SnMgSi2O6 (R3, #146), sheet, 3 layers thick
functional: HSEsol
remark: doubtful
ionization energy: 3.28 eV